Simulation summary

Calculations on Zn in an interstitial position (Zn_i) in cubic In2O3 (charge +2, no free-carrier scattering) with HSE06 (partly with r2SCAN force constants) + T-matrix and Boltzmann transport (remark: the same calculation in r2SCAN missed its lab check on dopants that give free carriers; the defect's scattering is probably a little low) yield a lattice thermal conductivity at 300 K (1e17 defects/cm³) of 12.7 W/(m K), a lattice thermal conductivity at 300 K (1e18 defects/cm³) of 12.7 W/(m K), a lattice thermal conductivity at 300 K (1e19 defects/cm³) of 12.0 W/(m K) and a lattice thermal conductivity at 300 K (1e20 defects/cm³) of 8.85 W/(m K).

With HSE06 (partly with r2SCAN force constants) + T-matrix and Boltzmann transport, we obtain for Ge replacing C (GeC) in 4H-SiC (4H polytype, hexagonal (h) C site, charge +2, 2 unpaired electrons, no free-carrier scattering, averaged over directions) (remark: the same calculation in r2SCAN missed its lab check on dopants that give free carriers; the defect's scattering is probably a little low; leaves out scattering by the defect's spin or reorientation; rough, as it's largely extrapolated to long waves; rough, as its electronic state depends on the k-points; the force constants are rough) a lattice thermal conductivity at 300 K (1e21 defects/cm³) of 17.5 W/(m K).

Calculations on Zr replacing Hf (ZrHf) in monoclinic HfO2 (neutral, 1e20 defects/cm³, axes a < b < c) with PBEsol (partly with r2SCAN force constants) + T-matrix and Boltzmann transport (remark: the same calculation in r2SCAN missed its lab check; the host's anharmonic force constants fit less well than usual) yield a lattice thermal conductivity at 300 K (along a) of 12.6 W/(m K), a lattice thermal conductivity at 300 K (along b) of 14.5 W/(m K) and a lattice thermal conductivity at 300 K (perpendicular to a and b) of 10.9 W/(m K).

Calculations on Fe in an interstitial position (Fe_i) in ZnInGaO4 [R3m] (ordered model, charge +3, 5 unpaired electrons, no free-carrier scattering, 1e20 defects/cm³, averaged over directions) with r2SCAN + T-matrix and Boltzmann transport (remark: this method missed its lab check on dopants that give free carriers; the defect's scattering is probably a little low; leaves out scattering by the defect's spin or reorientation; the real, disordered material conducts heat much less well) yield a lattice thermal conductivity at 300 K (free paths limited by boundaries to 20 nm) of 4.19 W/(m K), a lattice thermal conductivity at 300 K (free paths limited by boundaries to 100 nm) of 6.46 W/(m K) and a lattice thermal conductivity at 300 K (free paths limited by boundaries to 1000 nm) of 10.7 W/(m K).

Calculations on interstitial H in wurtzite BeO [P63mc] (charge -1, no free-carrier scattering, 1e20 defects/cm³, averaged over directions) with r2SCAN + T-matrix and Boltzmann transport (remark: this method missed its lab check on dopants that give free carriers; the defect's scattering is probably a little low) yield a lattice thermal conductivity at 300 K (free paths limited by boundaries to 20 nm) of 43.0 W/(m K), a lattice thermal conductivity at 300 K (free paths limited by boundaries to 100 nm) of 91.8 W/(m K) and a lattice thermal conductivity at 300 K (free paths limited by boundaries to 1000 nm) of 150 W/(m K).

With HSE06 (partly with r2SCAN force constants) + T-matrix and Boltzmann transport, we obtain for H replacing O (HO) in alpha-Ga2O3 (charge +1, no free-carrier scattering, 1e20 defects/cm³, averaged over directions) (remark: the same calculation in r2SCAN missed its lab check on dopants that give free carriers; the defect's scattering is probably a little low) a lattice thermal conductivity at 300 K (with only the defect's force-constant change) of 13.6 W/(m K).

With PBEsol (partly with r2SCAN force constants) + Boltzmann transport (3- and 4-phonon and isotope scattering), we obtain for ZnO (averaged over directions) (remark: not checked against measurements) a lattice thermal conductivity at 300 K (free paths limited by boundaries to 20 nm) of 10.3 W/(m K), a lattice thermal conductivity at 300 K (free paths limited by boundaries to 100 nm) of 20.8 W/(m K) and a lattice thermal conductivity at 300 K (free paths limited by boundaries to 1000 nm) of 34.8 W/(m K).

With PBEsol (partly with r2SCAN force constants) + T-matrix and Boltzmann transport, we obtain for boron vacancies in zinc-blende BN (charge -3, no free-carrier scattering, 1e20 defects/cm³) (remark: the same calculation in r2SCAN missed its lab check on dopants that give free carriers; the defect's scattering is probably a little low; a lower structure may have been missed; this charge state may not be the stable one) a lattice thermal conductivity at 300 K (free paths limited by boundaries to 20 nm) of 55.6 W/(m K), a lattice thermal conductivity at 300 K (free paths limited by boundaries to 100 nm) of 136 W/(m K) and a lattice thermal conductivity at 300 K (free paths limited by boundaries to 1000 nm) of 277 W/(m K).

With r2SCAN + T-matrix and Boltzmann transport, we obtain for Fe replacing Al (FeAl) in AlN (neutral, 5 unpaired electrons, 1e20 defects/cm³) (remark: this method missed its lab check; leaves out scattering by the defect's spin or reorientation) a lattice thermal conductivity at 300 K (perpendicular to c) of 200 W/(m K) and a lattice thermal conductivity at 300 K (along c) of 192 W/(m K).

With HSE06 (partly with r2SCAN force constants) + T-matrix and Boltzmann transport, we obtain for O on P's site in zinc-blende InP [F-43m] (charge +1, no free-carrier scattering, 1e20 defects/cm³) (remark: the same calculation in r2SCAN missed its lab check on dopants that give free carriers; the defect's scattering is probably a little low; the change in the bonds probably reaches beyond the atoms calculated) a lattice thermal conductivity at 300 K (with only the defect's force-constant change) of 46.2 W/(m K).

Calculations on O in an interstitial position (O_i) in cubic BP (neutral, 1e20 defects/cm³) with r2SCAN + T-matrix and Boltzmann transport (remark: this method missed its lab check; rough, as an atom is too loosely held to be harmonic) yield a lattice thermal conductivity at 300 K (with only the defect's force-constant change, as if it had no mass) of 249 W/(m K).

Calculations on Zn replacing Ga (ZnGa) in GaP (charge -1, no free-carrier scattering) with r2SCAN + T-matrix and Boltzmann transport (remark: this method missed its lab check on dopants that give free carriers; the defect's scattering is probably a little low) yield a lattice thermal conductivity at 300 K (1e17 defects/cm³) of 104 W/(m K), a lattice thermal conductivity at 300 K (1e18 defects/cm³) of 104 W/(m K), a lattice thermal conductivity at 300 K (1e19 defects/cm³) of 102 W/(m K), a lattice thermal conductivity at 300 K (1e20 defects/cm³) of 92.6 W/(m K) and a lattice thermal conductivity at 300 K (1e21 defects/cm³) of 57.7 W/(m K).